First-principles data

At the PBE0-D3(BJ)/SMD//B3LYP-D4 with 12 explicit outer waters level, the aqueous half-reaction [VO(OH)3] + H2O + e⁻ ⇌ [VO(OH)3(H2O)]⁻ (remark: the method's mean absolute error on like measurements is 0.19 V) shows an E° vs SHE of 0.31 V.
According to r2SCAN, oxygen vacancy in amorphous Ga–Zn–O (Ga:Zn = 1:1) (simulation cell of 162 atoms, sample ID 5, Fermi level at the conduction band bottom, energies vs. ½O2) (remark: a learned potential made the glass; not checked against measurements; a lower path may be missing) has a formation energy of the most stable site plus percolation barrier for migration, charge +2 of 4.64 eV.
According to r2SCAN, hydrogen in an interstitial position in 4H-silicon carbide (space group P63mc) (net spin moment: 1 μB for charge 0, 0 μB for charge -1, metastable defect configuration for charge -1) (remark: one charge is never the lowest (negative U); such values missed their lab check) has a luminescence band width at 0 K for capture of an electron by the defect with charge 0 of 0.48 eV.
At the ωB97M-V//ωB97X-D3(BJ) level, CoCl2(NH2)⁺ → CoCl(NH2)⁺ + Cl (gas phase) (remark: not checked against measurements; a ground state's spin is unsure) shows a dissociation energy at 0 K of 1.59 eV.
According to r2SCAN, a Ga atom (bonded to 5 O; 3.55 Å from the defect) at an O vacancy holding one H (charge +1; as H on metal; the missing O was bonded to 1 In and 2 Ga; nearest metals Ga at 1.7 Å, In at 2.0 Å, Ga at 2.8 Å, Ga at 2.9 Å and Ga at 3.3 Å) in In-Ga-Zn oxide (amorphous, 2:3:1 metal atomic ratio) (remark: not checked against measurements; a learned potential made the glass; without the cell's charged background, about 0.2 eV higher per unit of positive charge; with the core hole its sign may differ) has an initial-state gallium 1s core-electron binding energy minus its mean value in the film without defects of -0.66 eV and an initial-state ΔBE(Ga 1s) vs. the same atom without the defect of -0.13 eV.
At the r²SCAN+rVV10 level, tetragonal (P42/nmc) Hf0.5Zr0.5O2:Sc with Sc at a cation-site fraction of 6.25% and compensating V_O at an O-site fraction of 1.56% (in-plane cell vectors of the polar phase's (001) plane scaled by 0% biaxial strain, own orientation of lowest energy, one special quasi-random Hf15Zr15Sc2O63 cell) shows an average Born effective charge of Sc of 3.95 e, an average Born effective charge of Hf of 5.26 e, an average Born effective charge of Zr of 5.37 e and an average Born effective charge of O of -2.65 e.
According to PBEsol, the layered Ruddlesden-Popper perovskite Sr5Ti4O13 ((001) film clamped to the lattice of SrRuO3, space group Cc, the ideal Ruddlesden-Popper cell's axes a ≤ b) (remark: the same calculation in r2SCAN+rVV10 missed its lab check; functionals disagree on whether it's polar; the cell is polar, so this may be a frozen ferroelectric's response; its symmetry isn't settled; r2SCAN+rVV10 missed a lab check of how strain shifts anatase's soft mode) has a soft-mode frequency along the a axis of 58 1/cm, a soft phonon frequency for polarization along b of 58 1/cm, a soft-mode wavenumber along c of 170 1/cm, a fractional soft-mode contribution to ε_ion along a of 0.22, a fraction of the b-axis ionic permittivity due to the soft mode of 0.22 and a Δε_soft/ε_ion along c of 0.12.
At the HSE06 ΔSCF level, an N atom (bonded to 4 Ga at 1.94 to 1.96 Å; 6.2 Å into the GaN from the interface) in a stack of SiO2/GaN(1-100) (remark: atoms' shifts narrowly missed their lab check; one small model of the interface) shows a N 1s CLS vs. mean BE inside GaN of 0.00 eV.
According to harmonic transition-state theory on optB88-vdW//rev-vdW-DF2, the elementary step *Al(CH3)2 + *RhF6 → *Al(CH3)2F + *RhF5 on the Rh(111) surface (remark: the same calculation in rev-vdW-DF2 missed its lab check on barriers; the saddle is only one stage's, and another may be higher; DFT didn't follow the whole path) has a lg(k_rev/s⁻¹) at 300 °C, site-normalised, unit coverages of -8.4.
At the PBEsol level, random substitution of silicon by boron in nickel monosilicide (NiSi) (space group Pnma) (concentration 12% on the silicon sublattice, 6.2 per 100 sites overall) (remark: a cell changed shape, which a film might not allow) shows a typical B–B NN distance of 3.16 Å, a typical dNN(B→Si) of 2.45 Å, a typical dNN(B→Ni) of 2.08 Å, a typical Si–Si NN distance of 2.59 Å, a typical dNN(Si→Ni) of 2.26 Å and a typical Ni–Ni NN distance of 2.56 Å.
According to PBEsol, a single Mo adatom on Cu(111) with 0.25 ML Mg substituted into the top layer (remark: not checked against measurements; the added element's arrangement is assumed) has a lowest-barrier direction's hop activation energy of 0.736 eV and an exchange diffusion barrier with a surface atom of 0.930 eV.
At the r²SCAN+rVV10 level, freestanding 1T-SnS2 monolayer with one S adatom shows a ground-state charge for electron chemical potential at midgap of 0.00 e.
At the r²SCAN+rVV10 level, a freestanding Hf0.5Zr0.5O2 membrane with (111) faces and 5 cation layers, derived from the polar oIII polymorph (Pca2_1) (P ∥ c, alternating Hf/Zr planes, 1 HF(ads)/45 Å² on each face) (remark: not checked against measurements; sensitive to the arrangement of H; the k-mesh can miss a band edge) shows an electron affinity χ of the positively poled surface, referenced to the bulk conduction band minimum of 2.58 eV and an electron affinity from the bulk CBM at the negative polar surface of 4.08 eV.
At the scalar-relativistic MP2 level, a neutral H atom interacting with a neutral Os atom in vacuum (lowest state found, impact parameter b = 0, vs. Ecm) (remark: not checked against measurements; less sure, as one determinant describes the pair poorly) shows a r_min at 3000 eV of 0.1301 Å.
According to HSE06, nickel in an interstitial position in alpha-germanium monotelluride (remark: a lower state may be missing; this method missed its lab check on levels) has a zero-phonon transition energy for electron capture by the q = +1 defect of 0.45 eV and a reorganization energy for electron capture by the q = +1 defect of 0.41 eV.
According to r²SCAN+rVV10//rev-vdW-DF2, Al(C2H5)Cl2_ads → Al(C2H5)Cl_ads + Cl_ads on aluminum-terminated Al3Ta(110) (remark: the same calculation in rev-vdW-DF2 missed its lab check) has an activation barrier relative to the adsorbed reactant of 0.57 eV and an ETS relative to the gas-phase reactant of -1.63 eV.